Simulation summary

Hf2CuAs4 [P-4m2] by PBEsol -> lowest Γ-point phonon frequency excluding acoustic modes (imaginary reported as negative) 66.18 cm⁻¹, phonon-induced electrical resistivity parallel to the basal plane at 300 K 10.11 μΩ cm, phonon-limited resistivity along the c axis at 300 K 59.33 μΩ cm, electron-phonon coupling constant λ 0.256, average distance an electron travels between collisions at 300 K 14.72 nm
tetragonal BaLaCa₂Pt [#123] by PET-OMat-S (machine-learned potential) -> lowest Γ-point phonon frequency excluding acoustic modes (imaginary reported as negative) 32.20 cm⁻¹